Compound & Symmetry & Method & Result \\
\hline
CoIn2Ti6 & P-62m & DFT (r2SCAN) & electric field gradient Vzz at Co 9.83 ×10²¹ V/m²; ηQ(Co) 0.03; absolute value of the nuclear quadrupole coupling constant of cobalt 99.8 MHz; highest nuclear quadrupole resonance frequency of cobalt 21.4 MHz; electric field gradient Vzz at In 15.8 ×10²¹ V/m²; ηQ(In) 0.02 \\
CaCu10In & Pmmm & DFT (r2SCAN) & electric field gradient Vzz at Ca 2.44 ×10²¹ V/m²; ηQ(Ca) 0.07; absolute value of the nuclear quadrupole coupling constant of calcium 2.41 MHz; highest nuclear quadrupole resonance frequency of calcium 0.516 MHz; electric field gradient Vzz at In 14.0 ×10²¹ V/m²; ηQ(In) 0.03 \\
PS2Sc6Se3 & C2/m & DFT (r2SCAN) & electric field gradient Vzz at P -0.12 ×10²¹ V/m²; ηQ(P) 0.60; electric field gradient Vzz at S -0.41 ×10²¹ V/m²; ηQ(S) 0.07; absolute value of the nuclear quadrupole coupling constant of sulfur 0.692 MHz; highest nuclear quadrupole resonance frequency of sulfur 0.346 MHz \\
CFe2Sc2Si2 & C2/m & DFT (r2SCAN) & electric field gradient Vzz at Si 3.27 ×10²¹ V/m²; ηQ(Si) 0.80; electric field gradient Vzz at C -3.45 ×10²¹ V/m²; ηQ(C) 0.42 \\
C32H40N2S2 & P-1 & r2SCAN+rVV10 & electric field gradient Vzz at N -9.26 ×10²¹ V/m²; ηQ(N) 0.23; absolute value of the nuclear quadrupole coupling constant of nitrogen 4.58 MHz; highest nuclear quadrupole resonance frequency of nitrogen 3.70 MHz; electric field gradient Vzz at S 16.9 ×10²¹ V/m²; ηQ(S) 0.67 \\
Sr2AgZn4Si3 & P-4m2 & DFT (r2SCAN) & electric field gradient Vzz at Sr -2.69 ×10²¹ V/m²; ηQ(Sr) 0.91; absolute value of the nuclear quadrupole coupling constant of strontium 19.8 MHz; highest nuclear quadrupole resonance frequency of strontium 3.07 MHz; electric field gradient Vzz at Ag -1.80 ×10²¹ V/m²; ηQ(Ag) 0.00 \\
AlRh4SnZn2 & P4/mmm & DFT (r2SCAN) & electric field gradient Vzz at Rh -0.91 ×10²¹ V/m²; ηQ(Rh) 0.58; electric field gradient Vzz at Al -0.08 ×10²¹ V/m²; ηQ(Al) 0.00; absolute value of the nuclear quadrupole coupling constant of aluminum 0.284 MHz; highest nuclear quadrupole resonance frequency of aluminum 0.085 MHz \\
Ag2CeCl6Cs & R-3 & r2SCAN+U & electric field gradient Vzz at Cl 0.85 ×10²¹ V/m²; ηQ(Cl) 0.71; absolute value of the nuclear quadrupole coupling constant of chlorine 1.68 MHz; highest nuclear quadrupole resonance frequency of chlorine 0.906 MHz \\
AgAlS2 & P3m1 & DFT (r2SCAN) & electric field gradient Vzz at Ag -10.6 ×10²¹ V/m²; ηQ(Ag) 0.00; electric field gradient Vzz at Al 0.174 ×10²¹ V/m²; ηQ(Al) 0.00; absolute value of the nuclear quadrupole coupling constant of aluminum 0.616 MHz; highest nuclear quadrupole resonance frequency of aluminum 0.185 MHz \\
BaCa8 & I4/mmm & DFT (r2SCAN) & electric field gradient Vzz at Ba -1.33 ×10²¹ V/m²; ηQ(Ba) 0.00; absolute value of the nuclear quadrupole coupling constant of barium 7.56 MHz; highest nuclear quadrupole resonance frequency of barium 3.78 MHz \\
N6SiSr7 & Pbcn & DFT (r2SCAN) & electric field gradient Vzz at Si -0.33 ×10²¹ V/m²; ηQ(Si) 0.76 \\
FrHS2O7 & P-1 & DFT (r2SCAN) & electric field gradient Vzz at Fr -7.73 ×10²¹ V/m²; ηQ(Fr) 0.86; electric field gradient Vzz at H 2.34 ×10²¹ V/m²; ηQ(H) 0.15; absolute value of the nuclear quadrupole coupling constant of hydrogen 0.162 MHz; highest nuclear quadrupole resonance frequency of hydrogen 0.127 MHz \\
Ag4AuCa & F-43m & DFT (r2SCAN) & electric field gradient Vzz at Ca 0.00 ×10²¹ V/m²; electric field gradient Vzz at Ag -10.8 ×10²¹ V/m²; ηQ(Ag) 0.00; electric field gradient Vzz at Au 0.00 ×10²¹ V/m² \\
AgAlMo2O8 & C2/c & DFT (r2SCAN) & electric field gradient Vzz at Ag 4.81 ×10²¹ V/m²; ηQ(Ag) 0.56; electric field gradient Vzz at Al 0.51 ×10²¹ V/m²; ηQ(Al) 0.74; absolute value of the nuclear quadrupole coupling constant of aluminum 1.80 MHz; highest nuclear quadrupole resonance frequency of aluminum 0.498 MHz \\
tavorite-type FLiO4PV & - & r2SCAN+U & electric field gradient Vzz at F 7.63 ×10²¹ V/m²; ηQ(F) 0.77 \\
Tutton salt Tl2Mg(SO4)2·6H2O & - & DFT (r2SCAN) & electric field gradient Vzz at Tl -4.22 ×10²¹ V/m²; ηQ(Tl) 0.39; electric field gradient Vzz at Mg -0.85 ×10²¹ V/m²; ηQ(Mg) 0.67; absolute value of the nuclear quadrupole coupling constant of magnesium 4.08 MHz; highest nuclear quadrupole resonance frequency of magnesium 1.14 MHz \\
Ti6MnSb2 & P-62m & DFT (r2SCAN) & electric field gradient Vzz at Mn 4.09 ×10²¹ V/m²; ηQ(Mn) 0.01; absolute value of the nuclear quadrupole coupling constant of manganese 32.6 MHz; highest nuclear quadrupole resonance frequency of manganese 9.78 MHz; electric field gradient Vzz at Sb 5.70 ×10²¹ V/m²; ηQ(Sb) 0.04 \\
Br6CdCsV & C2 & r2SCAN+U+rVV10 & electric field gradient Vzz at V 6.78 ×10²¹ V/m²; ηQ(V) 0.62; absolute value of the nuclear quadrupole coupling constant of vanadium 8.52 MHz; highest nuclear quadrupole resonance frequency of vanadium 1.75 MHz \\
Sr2IrPtZn6 & Fm-3m & DFT (r2SCAN) & electric field gradient Vzz at Sr 0.00 ×10²¹ V/m²; electric field gradient Vzz at Ir 0.00 ×10²¹ V/m²; electric field gradient Vzz at Pt 0.00 ×10²¹ V/m²; electric field gradient Vzz at Zn -14.9 ×10²¹ V/m²; ηQ(Zn) 0.00; absolute value of the nuclear quadrupole coupling constant of zinc 43.8 MHz \\
Cu2ScZn4 & I4/mmm & DFT (r2SCAN) & electric field gradient Vzz at Sc 0.57 ×10²¹ V/m²; ηQ(Sc) 0.00; absolute value of the nuclear quadrupole coupling constant of scandium 3.01 MHz; highest nuclear quadrupole resonance frequency of scandium 0.644 MHz; electric field gradient Vzz at Cu -3.32 ×10²¹ V/m²; ηQ(Cu) 0.00 \\
CuAmW2O8 & P-1 & DFT (r2SCAN) & electric field gradient Vzz at Cu 10.6 ×10²¹ V/m²; ηQ(Cu) 0.54; absolute value of the nuclear quadrupole coupling constant of copper 56.1 MHz; highest nuclear quadrupole resonance frequency of copper 29.4 MHz \\
InSn2 & I4/mmm & DFT (r2SCAN) & electric field gradient Vzz at In -1.15 ×10²¹ V/m²; ηQ(In) 0.00; absolute value of the nuclear quadrupole coupling constant of indium 21.4 MHz; highest nuclear quadrupole resonance frequency of indium 3.57 MHz; electric field gradient Vzz at Sn -1.92 ×10²¹ V/m²; ηQ(Sn) 0.00 \\
BeCl3Tl & C2/m & r2SCAN+rVV10 & electric field gradient Vzz at Tl 4.03 ×10²¹ V/m²; ηQ(Tl) 0.58; electric field gradient Vzz at Be -0.23 ×10²¹ V/m²; ηQ(Be) 0.91; absolute value of the nuclear quadrupole coupling constant of beryllium 0.295 MHz; highest nuclear quadrupole resonance frequency of beryllium 0.167 MHz \\
As2CaCu & Cmcm & DFT (r2SCAN) & electric field gradient Vzz at Ca 1.24 ×10²¹ V/m²; ηQ(Ca) 0.10; absolute value of the nuclear quadrupole coupling constant of calcium 1.23 MHz; highest nuclear quadrupole resonance frequency of calcium 0.262 MHz; electric field gradient Vzz at Cu 2.79 ×10²¹ V/m²; ηQ(Cu) 0.53 \\